Simulation summary

Calculations on a scandium atom occupying a carbon lattice site in orthorhombic Si2CN4 in Aea2 with DD-RSH-CAM (remark: this charge state isn't settled) yield a d_min(Sc–N), q = -1 of 1.83 Å, an off-centre displacement of the Sc atom at charge -1 of 1.56 Å, a d_min(Sc–N), q = -2 of 1.87 Å, an off-centre displacement of the Sc atom at charge -2 of 1.51 Å, a d_min(Sc–N), q = -3 of 1.91 Å and an off-centre displacement of the Sc atom at charge -3 of 1.56 Å.